Simulation summary

With SCAN, we obtain for a (112̄0)-oriented ordered AlP₀.₅Sb₀.₅ surface (R3m, No. 160) (4.1 Å slab) (remark: doubtful: it includes the strain energy of another functional's geometry) a surface energy of 0.58 J/m2.